Simulation summary

Q: What does r2SCAN meta-GGA give for Hg3(AsO4)Br (P2_13, #198)?
A: The me* (DOS) is 3.5 mₑ, the effective conduction band density of states (300 K) is 1.7e+20 cm^-3, the spacing of the two lowest CBs is 0.05 eV, the effective hole mass is 4.5 mₑ, the mdh* is 11 mₑ and the effective density of states at the valence band edge at 300 K is 8.9e+20 cm^-3.

Q: What does r2SCAN+rVV10 give for CsBBr4 (Cmcm)?
A: The me* (DOS) is 2.0 mₑ, the effective conduction band density of states (300 K) is 6.9e+19 cm^-3, the spacing of the two lowest CBs is 0.10 eV, the effective hole mass is 6.5 mₑ, the mdh* is 9.3 mₑ and the effective density of states at the valence band edge at 300 K is 7.2e+20 cm^-3.